Formula & Symmetry & Functional & Theoretical energy band gap [eV] & lab value \\
\hline
HfSn3S3Se5 & P3m1 & HSE06+D3(BJ) & 1.05 & - \\
gallium(III) telluride & Imm2 & mTASK & 1.10 & Ga2Te3 (sphalerite type, F-43m): band gap = 1.1 eV \\